{"compound": "Hg3S2Se", "space_group": "C2", "method": "PBE+D3(BJ)", "formation energy [eV per atom]": -0.21}